r2SCAN with a full core hole gives an O atom (neighbours Ga at 1.83 Å (which has 4 O), Ga at 1.91 Å (5 O), Zn at 1.91 Å (4 O); 1.79 Å from the defect) at an O vacancy (charge +2; the missing O was bonded to 1 In, 1 Ga and 1 Zn; nearest metals Zn at 1.7 Å, Ga at 1.9 Å, In at 2.3 Å, Ga at 3.5 Å and Ga at 3.8 Å) in amorphous 2:3:1 indium-gallium-zinc oxide (1 eV broadening, energy scale calibrated to ZnO's measured peak) (remark: such values missed their lab check; a learned potential made the glass) an O K-edge onset energy (σ = 0.25 Mb) of 532.31 eV, a centre of gravity of the oxygen K-edge X-ray absorption spectrum over 528–548 eV of 538.71 eV, an O K-edge XANES peak energy (peak 1 of 2) of 534.9 eV and an energy of the 2nd of 2 maxima in the oxygen K-edge X-ray absorption spectrum of 538.0 eV.